ωB97X-D3(BJ) predicts that gaseous Zr(N(CH3)2)3Cl has a μ_tot of 3.39 D.
rev-vdW-DF2 predicts that gaseous Hf(C11H20N3)(iPr-guan)(NMe2)2 (C11H20N3 has SMILES CC(C)(C)n1ccn(C(C)(C)C)c1=[N-]) (from the crystal with space group P212121, 4 formula units per primitive cell, hypothetical packing copied from the Ti analogue) has a total dipole moment μ_tot of 4.78 D and a d_avg(Hf–N) of 2.136 Å.
ωB97X-D3(BJ) gives gaseous Ti(CH3S)I3 a μ_tot of 2.01 D.
ωB97X-D3(BJ) predicts that gaseous IrH(CH3O)Cp has a μ_tot of 4.29 D.
ωB97X-D3(BJ) gives gaseous Mo(CH3)3Cl2 a μ_tot of 0.45 D.
ωB97X-D3(BJ) predicts that gaseous Si(CH3)3(SCH3) has a μ_tot of 1.82 D.
ωB97X-D3(BJ) gives gaseous Sn(CH3S)Cl3 a μ_tot of 2.65 D.
ωB97X-D3(BJ) gives gaseous RuO(CH3)Cp(CO) a μ_tot of 3.59 D.
ωB97X-D3(BJ) gives gaseous CuO(hfac) (hfac: hexafluoroacetylacetonate) a μ_tot of 1.32 D.
ωB97X-D3(BJ) predicts that gaseous Mo(EtCp)2(SiH3)2 has a μ_tot of 5.63 D.
ωB97X-D3(BJ) predicts that gaseous Ru(SiHCl2)(acac)(CO)2 (acac: acetylacetonate) has a μ_tot of 3.70 D.
ωB97X-D3(BJ) gives gaseous WO(OH)3Cl a μ_tot of 3.22 D.